Sc4Pt2ZnGa (R-3m)
functional: r²SCAN
magnitude of CQ(Ga): 1.16 MHz
highest pure quadrupole resonance frequency of gallium: 0.579 MHz

antifluorite Be₂B
functional: r²SCAN
density of states at the Fermi level: 0.24 per eV per atom

K₂Tl₃InBr₆ (C2/m)
functional: r2SCAN+rVV10
shortest K–Br bond length: 3.24 Å
shortest In–Br bond length: 3.28 Å
shortest Tl–Br bond length: 3.29 Å

SrCa₂WO₆ (R3)
functional: r²SCAN
stiffness coefficient c15: 14.1 GPa